NaAlSi (space group P-6m2) | HSE06 hybrid DFT | formation energy 0.01 eV per atom
Ta10NbV (space group C2/m) | PET-OMat-S (machine-learned potential) | formation energy 0.02 eV per atom
germylpotassium (space group R3m) | DFT-LDA | formation energy -0.26 eV per atom
Mg3Hg2ZnS6 (space group P3m1) | HSE06 hybrid DFT | formation energy -1.02 eV per atom
La4Ga2Al4SnGe (space group Imm2) | rMS-RPBEl (remark: doubtful: it includes the strain energy of another functional's geometry) | formation energy -0.66 eV per atom
V3CrRu4 (space group Im-3m) | r2SCAN meta-GGA (remark: doubtful) | formation energy -0.24 eV per atom
ZrSn2S2Se4 (space group C2/m) | rVV10 | formation energy -0.66 eV per atom
BaCaZn (space group I4mm) | HSE06 hybrid DFT (remark: doubtful: it includes the strain energy of another functional's geometry) | formation energy -0.09 eV per atom
In3Ga3SSe5 (space group Cm) | BEEF-vdW (remark: doubtful: it includes the strain energy of another functional's geometry) | formation energy -0.53 eV per atom
nitrate of potash (space group R32) | vdW-DF-cx | formation energy -1.28 eV per atom [measured: KNO3 (rhomb): formation enthalpy -494.5 kJ/mol (298 K)]
W4Mo2C3Si3 (space group P3m1) | r2SCAN+SOC | formation energy -0.07 eV per atom
MgZn5CdO7 (space group Cm) | DFT (PBEsol) | formation energy -1.56 eV per atom
Zn3Al2S5Se (space group R3) | r2SCAN meta-GGA | formation energy -1.09 eV per atom
LaLu4AgS8 (space group R3m) | HSE06 hybrid DFT | formation energy -2.02 eV per atom
SrMg2P2O8 (space group P-3) | WC | formation energy -2.79 eV per atom
ordered Al0.5Ga1.5Te3 (space group P1) | rSCAN (remark: doubtful: it includes the strain energy of another functional's geometry) | formation energy -0.44 eV per atom
VRuPtAu (space group Pmmm) | PET-OMat-S (machine-learned potential) | formation energy -0.09 eV per atom
CdMg3S3Se (space group R3m) | PET-OMat-S (machine-learned potential) | formation energy -1.18 eV per atom
cadmium thioindate (space group P-42m) | HSE06 hybrid DFT | formation energy -0.69 eV per atom
Rb2VMnF6 (space group Fm-3m) | SCAN | formation energy -3.08 eV per atom
ordered ZnS0.2Te0.8 (space group I-4m2) | r2SCAN meta-GGA | formation energy -0.62 eV per atom
Ba4CaTe5 (space group R-3m) | DFT-LDA (remark: doubtful: it includes the strain energy of another functional's geometry) | formation energy -1.82 eV per atom
B7N5P2 (space group I-4m2) | r2SCAN meta-GGA | formation energy -0.67 eV per atom
PdZn7 (space group Fm-3m) | r2SCAN meta-GGA | formation energy -0.16 eV per atom
ordered Ta0.5Nb2.5Co (space group I4/mmm) | PET-OMat-S (machine-learned potential) | formation energy 0.00 eV per atom
Ti2Rh6B (space group Fm-3m) | DFT (PBEsol) | formation energy -0.71 eV per atom
MgPb2Sn2Se5 (space group Imm2) | r2SCAN+rVV10+SOC | formation energy -0.66 eV per atom
LuAgO2 (space group P63/mmc) | DFT (PBEsol) | formation energy -2.28 eV per atom
ordered Sn0.2Ge0.7Si0.1 (space group Cm) | r2SCAN+SOC | formation energy 0.04 eV per atom
Sc2SeS (space group R-3m) | DFT-LDA | formation energy -2.03 eV per atom
SnHg4Se2Te3 (space group Cm) | AM05 (remark: doubtful: it includes the strain energy of another functional's geometry) | formation energy -0.20 eV per atom
Al2Se5 (space group C2/m) | optB88-vdW | formation energy -0.64 eV per atom